Ba(N3)2 (P21/m), Si substituting for N, Wyckoff 2e, x = 0.35, y = 0.25, z = 0.89; DD-RSH-CAM; transition level above valence band (+3/+2) 2.27 eV; transition level below conduction band (+3/+2) 4.58 eV; transition level above valence band (0/-1) 3.67 eV; transition level below conduction band (0/-1) 3.18 eV
Cd3BeSe4 (P-43m), Se on Cd's site; DD-RSH-CAM; transition level above valence band (+2/+1) 0.41 eV; transition level below conduction band (+2/+1) 2.19 eV; transition level above valence band (+1/0) 0.81 eV; transition level below conduction band (+1/0) 1.79 eV; transition level above valence band (0/-2) 2.09 eV; transition level below conduction band (0/-2) 0.51 eV
beta-Ga2O3, Ti–N complex (Ti_Ga–N_O); PBE0; transition level above valence band (+2/+1) 1.76 eV; transition level above valence band (+1/0) 2.14 eV
rutile MgF2, interstitial H; r²SCAN with HSE06 band edges (remark: further charges may be stable); transition level above valence band (+1/-1) 6.66 eV; transition level below conduction band (+1/-1) 2.81 eV
LiMg2RuH7 (P63/mmc), Li monovacancy; HSE06; transition level above valence band (+3/-1) 1.87 eV; transition level below conduction band (+3/-1) 2.67 eV
Ga4Sb3As (P-43m), Mg substituting for Ga; DD-RSH-CAM; transition level above valence band (0/-1) 0.02 eV; transition level below conduction band (0/-1) 0.45 eV
Mg6CdZnO8 (P4/mmm), Al substituting for Zn; r²SCAN with HSE06 band edges (remark: further charges may be stable); transition level above valence band (+1/0) 2.94 eV; transition level below conduction band (+1/0) 0.02 eV
alpha-CuAlCl4, Mg substituting for Cu; r²SCAN with HSE06 band edges; transition level above valence band (+1/-1) 3.24 eV; transition level below conduction band (+1/-1) 1.25 eV
MgCdSe2 (R3m), Li substituting for Mg; DD-RSH-CAM (remark: further charges may be stable); transition level above valence band (+1/-1) 0.64 eV; transition level below conduction band (+1/-1) 2.38 eV
MgCd4Te5 (I-4m2), Te on Cd's site, site 4e at 0 0 0.4; r²SCAN+rVV10 with HSE06 band edges (remark: further charges may be stable); transition level above valence band (+2/+1) 0.20 eV; transition level below conduction band (+2/+1) 1.66 eV; transition level above valence band (+1/0) 0.49 eV; transition level below conduction band (+1/0) 1.37 eV; transition level above valence band (0/-2) 1.37 eV; transition level below conduction band (0/-2) 0.49 eV
Hg2P2Se6 (C2/c), As substituting for Se, 8f (0.13, 0.2, 0.61); r²SCAN+rVV10 with HSE06 band edges; transition level above valence band (+3/+1) 0.31 eV; transition level below conduction band (+3/+1) 1.59 eV; transition level above valence band (+1/0) 0.48 eV; transition level below conduction band (+1/0) 1.42 eV; transition level above valence band (0/-1) 0.61 eV; transition level below conduction band (0/-1) 1.28 eV
Mg5SeS4 (I4/mmm), N on S's site, site 4e at 0 0 0.3; HSE06 (remark: further charges may be stable); transition level above valence band (+1/-1) 0.44 eV; transition level below conduction band (+1/-1) 3.07 eV